Computed values

compound, space group, functional, structural energy difference relative to the P213 form [meV atom⁻¹]
MgPt, R3̄m, PET-OMat-S (machine-learned potential), 138.4